DFT-PBEsol gives the (001) surface of NbPtSi in Pnma (3.7 Å film) a surface energy of 2.32 J/m2.
DFT-PBEsol gives a substitutional B impurity at the Zn site (site 2 of 4) in monoclinic Zn4HgTe5 in Cm, monoclinic (1 in 12) a lattice parameter a of 7.514 Å, a lattice constant b of 4.301 Å, a lattice parameter c of 17.81 Å, an avg. dopant–NN distance (4 neighbors) of 2.369 Å and an atomic volume change ΔΩ/Ω0 of -1.744 %.
DFT-r2SCAN predicts that tetragonal ThAsS (100) in P4/nmm, No. 129 (4.0 Å thin film) has a surface energy of 0.86 J/m2.
SevenNet-0 (machine-learned potential) predicts that a neutral Cs vacancy in Cs2ScCoBr6 in P-3m1 (30-atom cell, from the pure elements) has a formation energy E_f of 2.08 eV.
N12 predicts that a substitutional Sb impurity at the Ti site (Sb(Ti)) in hexagonal Ti2GaN in P63/mmc, No. 194 (1 of 16 replaced) has an average DOS within approximately ±0.4 eV of the Fermi level of 0.489 states/eV per atom.
optB88-vdW predicts that a neutral Se-on-Sn antisite (Se(Sn)) (site 2 of 2) in trigonal TaTi2Sn2Se10 in P3m1, No. 156 (45-atom host supercell, chemical potentials taken from the elemental phases) (remark: doubtful: it includes the strain energy of another functional's geometry) has a formation energy E_f of 0.95 eV.
DFT-r2SCAN gives orthorhombic AgTaSe2S in Cmc21, No. 36 (remark: doubtful: the gap is so narrow that the bands may be inverted) a CBM effective mass of 0.60 m₀.
DFT-r2SCAN gives a substitutional K impurity at the Sr site (K(Sr)) in orthorhombic Sr2CaPd4In3 in C222, No. 21 (1 of 6 replaced) an average DOS within approximately ±0.4 eV of the Fermi level of 0.503 states/eV per atom.
r²SCAN+D3(BJ) predicts that a freestanding sheet of orthorhombic AuHS in Aem2, No. 39 (3 monolayers) has a cleavage energy of 0.40 J/m2.
MS-B86bl gives orthorhombic TiCoAs (010) in Pnma, No. 62 (7.3 Å thin film) a vacuum work function of 4.18 eV.
r²SCAN+SOC predicts that a neutral Ir vacancy (site 2 of 3) in Ir3Rh in C2/m (32-atom cell) has an average DOS within approximately ±0.4 eV of the Fermi level of 1.004 states/eV per atom.
DFT-r2SCAN predicts that a neutral Au vacancy (site 1 of 2) in Ca8PdAu5 in I-4 (28-atom cell) has a mean radial shift ⟨Δr⟩ of the defect's first neighbours (negative if inward) of 0.058 Å and a largest displacement of a host atom of 0.143 Å.
r²SCAN+D3(BJ) predicts that a sheet of ZrP2O6F2 in P-3m1 (1 layer) has an ionization energy of 8.36 eV.
HISS predicts that monoclinic Ti8Ir2Ga (110) in C2/m, No. 12 (8.2 Å thin film) has an average DOS within approximately ±0.2 eV of the Fermi level of 0.452 states/eV per atom.
PET-OMat-S (machine-learned potential) predicts that a neutral Ga vacancy (V(Ga)) in hexagonal Ti3GaN2 in P63/mmc, No. 194 (48-atom host supercell, chemical potentials taken from the elemental phases) has a formation energy E_f of 2.45 eV.
DFT-PBEsol predicts that rhombohedral RaRhF6 in R-3m, No. 166 has an average DOS within approximately ±0.2 eV of the Fermi level of 0.906 states/eV per atom, a spin polarisation of the electronic states near the Fermi level of -97.62 %, a polycrystalline shear modulus in the Voigt-Reuss-Hill approximation of 20.24 GPa, an E_Hill of 53.73 GPa, a single-crystal elastic constant C11 of 82.12 GPa and a single-crystal elastic constant C12 of 38.54 GPa.